[HSE06] NiMn₀.₅Ti₀.₅O₃ in No. 148, random alloy: theoretical band gap = 3.11 eV
[r²SCAN+rVV10] In(TeO₃)Br in No. 14: formation energy = -1.36 eV/atom